Simulation summary

crystal; symmetry; system; method; remark; result
Cd4Zn2STe5; P1; Al substituting for Zn (site 1 of 2), 1 in 6; PET-MAD-S 1.6 (machine-learned potential); -; ΔE_sub 0.3 eV
ThRuSi3; I4mm; -; r2SCAN+SOC; -; N(E) within ~0.4 eV of EF 0.343 states/eV per atom
CrPt5; Cm; -; r2SCAN meta-GGA; doubtful: it includes the strain energy of another functional's geometry; formation energy from the elements -0.1 eV per atom
ScPd6Pb2; P-62m; -; PET-OMAD-S (machine-learned potential); -; cell volume per atom 17 Å^3/atom
MgZn2S2Se; Imm2; (100) surface, 5.8 Å film; r2SCAN meta-GGA; -; surface energy per unit area 0.5 J m-2
Na3VF6; P21/c; mercury at the sodium position (Hg(Na)) (7-fold site), 8.33% Hg; r2SCAN meta-GGA; -; "theoretical largest eigenvalue gap in the neighborhood of the Fermi level 0.924 eV; theoretical E_gap (HOMO-LUMO) 0.000 eV"
ordered Ga0.5Al0.25In0.25Te0.5S0.5; Cm; -; rev-vdW-DF2; -; cell volume per atom 27 Å^3/atom
Rb2TiCl4Br2; I4/mmm; (100) surface plane, 10.7 Å film; HSE06 hybrid DFT; -; surface energy per unit area 0.1 J m-2